| Formula | Functional | Remark | Energy of the substitutional Sb above the most stable state of Sb there [eV] | Energy of the pair of substitutional Sb and a vacancy on Ru sites above the most stable state of Sb there [eV] |
|---|---|---|---|---|
| Sb diffusion in bulk hcp Ru | r²SCAN | this method missed its lab check | 0.00 | 2.16 |